DFT results

BiSbS3, freestanding sheet by AM05 → ionization potential (IP) 6.11 eV